Calculated properties

According to MS0, AcBa2I2LaO4 in #6 (Amm2 ordered phase, 76% dissimilar pairs) (remark: doubtful: it includes the strain energy of another functional's geometry) has a relative energy taking the Amm2 atomic ordering with 53% unlike-species pairs as zero of -13.39 meV atom⁻¹.